Calculated properties

| compound | symmetry | method | result |
|---|---|---|---|
| Li₈Sm₇Ge₁₀ | Cmmm | r²SCAN | (ρλ)_max (worst transport axis) 148 ×10⁻¹⁶ Ω m² |
| ordered Hg₀.₅Cd₀.₅Se | R3m | r2SCAN+rVV10 | G 13.4 GPa; Young's modulus E 37.0 GPa; Poisson's ratio (μ) 0.38; volumetric mass density 6.81 g/cm3; incompressibility K 53.6 GPa; universal anisotropic index 1.5 |
| TlPTeO₅ | P-1 | r²SCAN | thallium 6s occupation number per atom 1.9; occupied Tl 6s band center relative to the valence band maximum -2.21 eV; thallium 6p occupation number per atom 0.5; occupied Tl 6p band center relative to the valence band maximum -2.98 eV; phosphorus 3p occupation number per atom 1.1; occupied P 3p band center relative to the valence band maximum -5.37 eV |
| Pd₄Cu₃Al₂ | P-3m1 | r²SCAN | interband imaginary permittivity ε″ at 0.5 eV 57; interband imaginary permittivity ε″ at 0.75 eV 50; interband imaginary permittivity ε″ at 1 eV 47; interband imaginary permittivity ε″ at 1.25 eV 30; interband imaginary permittivity ε″ at 1.5 eV 16; interband imaginary permittivity ε″ at 2 eV 10 |
| Sc₄Pt₅In | P4/mmm | r²SCAN | position of the reflectivity dip 410 nm; R_min at the reflectivity dip 25 % |
| Fe₂O(BO₃) warwickite | P2₁/c | r2SCAN+U | me* (DOS) 38 m_e; effective density of states in the conduction band at 300 K 6e+21 cm⁻³; CB1–CB2 separation within the CBM spin channel 0.00 eV; hole density-of-states effective mass 24 m_e; effective density of states in the valence band at 300 K 2.9e+21 cm⁻³; ΔE to next VB (same spin) 0.00 eV |
| LaMnCuC | P4/nmm | r²SCAN | plasma energy 1.50 eV; rms electron group velocity at EF 2.17 ×10⁵ m/s; bulk resistivity × electron mean free path 51.6 ×10⁻¹⁶ Ω m²; ħω_p,min 0.99 eV; ωp,max 1.70 eV; resistivity × MFP along the best axis 42.2 ×10⁻¹⁶ Ω m² |
| C₁₅H₁₇NO | P2₁ | r2SCAN+rVV10 | avg. Bader charge (C) 0.12 e; avg. Bader charge (H) 0.04 e; avg. Bader charge (O) -1.25 e; avg. Bader charge (N) -1.22 e |